Sr2ZnN2 in I4/mmm by DFT (LDA) (remark: doubtful) → harmonic average of the effective mass of holes over crystal directions 0.744 m_0
defect chalcopyrite ZnGa2S4 in I-4, +2% biaxial strain in the (001) plane by SCAN → harmonic average of the effective mass of holes over crystal directions 0.504 m_0
GaAlO3 in R3c by PBE+D3 → harmonic average of the effective mass of holes over crystal directions 1.545 m_0
Cd2SSe in Cm, +1.5% shear strain between [100] and [010] by DFT (LDA) → harmonic average of the effective mass of holes over crystal directions 0.200 m_0, strain energy per atom 0.276 meV per atom, shear stress σ_s 0.227 GPa
SnBiSbTe4, ultrathin sheet, under an in-plane biaxial strain of +2% by DFT-PBEsol (remark: doubtful) → harmonic average of the effective mass of holes over crystal directions 0.432 m_0
Pb7SSe3Te3 in Cm, #8 by DFT-r2SCAN → harmonic average of the effective mass of holes over crystal directions 0.168 m_0
SrPbTi2O6 in P4mm, #99 by revPBE → harmonic average of the effective mass of holes over crystal directions 0.521 m_0
ScZnAlO4 in R3m by DFT (LDA) → harmonic average of the effective mass of holes over crystal directions 1.001 m_0
SnSi5C6 in Cm, #8, biaxially strained by -1.2% in the (001) plane by GFN1-xTB (tight binding) → harmonic average of the effective mass of holes over crystal directions 1.245 m_0, strain energy per atom 4.116 meV per atom, mean in-plane stress (negative in compression) -4.781 GPa
CdZrO3 in R3c, #161 by DFT-PBEsol → harmonic average of the effective mass of holes over crystal directions 2.267 m_0
In2AlP2As in P3m1, #156 by WC → harmonic average of the effective mass of holes over crystal directions 0.133 m_0
InBN2 in P3m1, #156, using the GaBN2 cell parameters by DFT-PBEsol → harmonic average of the effective mass of holes over crystal directions 0.643 m_0
ZrSi5N8 in I-4, #82, using the GeSi5N8 cell parameters by DFT-PBEsol (remark: doubtful) → harmonic average of the effective mass of holes over crystal directions 1.549 m_0
La2Cl3Br3 in Pm, +5.4% shear strain between [010] and [001] by DFT-PBEsol → harmonic average of the effective mass of holes over crystal directions 0.824 m_0, strain energy per atom 6.464 meV per atom, shear stress σ_s 1.372 GPa
Li2BiNbO6 in R3 by PBE+U (remark: doubtful) → harmonic average of the effective mass of holes over crystal directions 2.544 m_0
Pt2ZrTiS8, ultrathin sheet by DFT-PBEsol → harmonic average of the effective mass of holes over crystal directions 0.606 m_0